Computed values

Calculations on Pm-3m ErMg(110) on P-3m1 ZrSe2(0001) with r²SCAN+rVV10 with HSE06 band edges (remark: this method failed a lab check: a barrier's change between two metals on one substrate; 4f levels left out) yield an E_c − E_F at the interface of 0.14 eV and an E_F − E_v at the interface of 0.71 eV.
Calculations on the V3Sb/BAs(001) interface with r²SCAN yield a γ_int of 1.29 J m⁻².
With r²SCAN+rVV10, we obtain for the CaF2(111)/CaCO3(0001) interface a work of separation per unit area of 0.72 J m⁻², a minimum interfacial distance of 2.23 Å and an interfacial dipole energy of -0.06 eV.
Calculations on a PtTi/a-HfO2 stack with r²SCAN (remark: a learned potential made the glass) yield a Φ_m of the separated electrode of 3.556 eV and an unrelaxed work of separation of 3.464 J m⁻².
With r²SCAN+rVV10 with HSE06 band edges, we obtain for a film of MgCu2(111) on ZrSe2(0001) (remark: this method failed a lab check: a barrier's change between two metals on one substrate) an E_c − E_F at the interface of 0.13 eV and an E_F − E_v at the interface of 0.71 eV.
With r²SCAN+rVV10 with HSE06 band edges, we obtain for P63/mmc MoTe2(0001) on Cmcm InBr(111) a valence band offset (MoTe2 relative to InBr) of -0.57 eV and a conduction band offset (MoTe2 relative to InBr) of -0.67 eV.
With r²SCAN+rVV10 with dielectric-dependent hybrid r²SCAN band edges, we obtain for ZnSnP2(101) grown on ZnGeP2(101) (remark: not checked against measurements) a valence band offset (ZnSnP2 relative to ZnGeP2) of 0.04 eV and a conduction band offset (ZnSnP2 relative to ZnGeP2) of -0.05 eV.
With HSE06, we obtain for Si→Ge substitution at the NiSi2/Si(111) interface (type A) (1.95×10¹⁴ cm⁻²) (remark: an idealized interface; the same calculation in r2SCAN failed its lab check) a segregation energy from bulk Si of -0.01 eV, an impurity segregation energy (interface minus bulk NiSi2) of -0.39 eV, a dopant energy difference (NiSi2 interior minus Si interior) of 0.38 eV and an n-type SBH modulation by the interfacial dopant, relative to the undoped contact of -0.01 eV.
Calculations on TaC on AlP(001) with r²SCAN with HSE06 band edges (remark: this method failed a lab check: a barrier's change between two contacts on one III–V crystal; this method failed a lab check: a barrier's change between two nitrides or other such compounds on Si or Ge) yield an E_c − E_F at the interface of 0.51 eV and an E_F − E_v at the interface of 1.75 eV.
Calculations on a crystalline NbN/a-Al2O3 stack, with 7 O/nm² at the interface with r²SCAN (remark: a learned potential made the glass) yield a Φ_m of the separated electrode of 6.367 eV.
With r²SCAN, we obtain for ScSb on ZnO(000-1) a γ_int of -3.31 J m⁻².
Calculations on a film of a-Hf0.7Pr0.3O1.35N0.34 on GaN with r²SCAN with hybrid band edges (remark: a learned potential made the glass; 4f levels left out) yield a valence band offset (GaN relative to Hf0.7Pr0.3O1.35N0.34) of -0.154 eV.
With r²SCAN, we obtain for the ZrCu5/InGaAs2(110) interface a γ_int of 0.60 J m⁻².
With r²SCAN+rVV10, we obtain for the Zn2PN3(100)/GdGaO3(110) interface a work of separation per unit area of 1.66 J m⁻², a minimum interfacial distance of 1.99 Å and an interfacial dipole energy of 0.67 eV.
Calculations on the Ir2Si/Ge(111) interface with r²SCAN with HSE06 band edges yield an E_c − E_F at the interface of 0.62 eV and an E_F − E_v at the interface of 0.03 eV.
With r²SCAN with HSE06 band edges, we obtain for the ZrCr2/InP(001) interface (remark: this method failed its lab check) an E_c − E_F at the interface of 0.22 eV and an E_F − E_v at the interface of 1.12 eV.